DFT results

With HSE06, we obtain for SnAl2MgAs4 in No. 121 a highest zone-centre vibration of the computed cell of 356.4 cm⁻¹.

Calculations on SnPb5SiO8 in Imm2 with MACE-MPA-0+D3(BJ) (machine-learned potential) yield a highest zone-centre vibration of the computed cell of 811.8 cm⁻¹.

With HSE06, we obtain for ZnCs2Cl4 in No. 139 a volume of 31.9 Å³ per atom.

With HSE06, we obtain for ThCa2S4 in No. 65 a theoretical band gap of 3.34 eV.